First-principles data

Co6Cu in C2/m was studied in PBEsol, where its magnetic moment equals 1.38 Bohr magnetons per atom.
Br substituting for Te in Ge2SeTe in R3m (1 in 7) was studied in r2SCAN, where its lattice constant a equals 4.112 Å, its unit cell dimension c equals 20.79 Å, its average distance from the dopant site to its 6 nearest neighbors equals 3.128 Å and its ΔV_atom/V_atom equals -1.279 %.
Within PBEsol, TiSi4C5 in Cm is found to have a formation energy from the elements of -0.17 eV atom⁻¹.
The point defect Zr_Ti (site 2 of 3) in Ti7VC4 in R3m (14.3% Zr doping) was studied in WC, where its electronic density of states near the Fermi level (within about 0.4 eV) equals 0.645 states/eV per atom.
a Ga3Al2P2Sb3(010) slab in Cm (film 8.3 angstroms in thickness) was studied in r2SCAN, where its calculated energy gap equals 1.11 eV.
The neutral point defect Sn_Ge (site 1 of 2) in HfSnGe2O8 in Imm2 (36-atom supercell, referenced to the pure elements) was studied in HSE06 (remark: doubtful: it includes the strain energy of another functional's geometry), where its formation energy E_f equals -0.06 eV.
Within HSE06, a Hf4AuZnN2(11-20) slab in P-6m2 (film 6.4 angstroms in thickness) is found to have an electronic density of states near the Fermi level (within about 0.2 eV) of 0.474 states/eV per atom.
K2S2O5 in P2_1/m was studied in r2SCAN, where its formation energy from the elements equals -1.70 eV atom⁻¹. When it is measured, the formation enthalpy is -362.6 kcal/mol (298 K).